Formula & Symmetry & Case & Theory & Result & measured \\
\hline
tetragonal ordered Mg0.5Zn0.5Se & P-4m2, tetragonal & - & DFT (PBEsol) & atomic volume 24.3 Å³/atom & - \\
Y3GeN3O2 & Fmm2 & +0.75% biaxial strain in the (001) plane & r2SCAN meta-GGA & atomic volume 12.7 Å³/atom & - \\
triclinic InGa3Al2P2As4 & P1, triclinic & +2% uniaxial strain along [100] & DFT (PBEsol) & atomic volume 22.9 Å³/atom & - \\
hexagonal MnB2 & P6/mmm, hexagonal & -0.8% biaxial strain in the (0001) plane & DFT (PBE) & magnetic moment per atom 0.00 μB per atom & unstrained MnB2 (P6/mmm): saturation moment per atom 0.19 μB (per Mn atom, corrected for Mn3B4 impurity) \\